Q: What does DFT-r2SCAN give for W$_5$Ag [Cmmm, no. 65]?
A: The near-Fermi-level density of states (DOS, window half-width ≈ 0.4 eV) is 0.792 states/eV per atom.

Q: What does HSE06+D3(BJ) give for Ag$_2$ZrCl$_6$ [R$\bar{3}$, no. 148] (biaxial ε$_∥$ = -1%, (0001) plane) (remark: without LO-TO splitting)?
A: The maximum zone-center phonon frequency (no LO-TO splitting) is 336 cm^-1.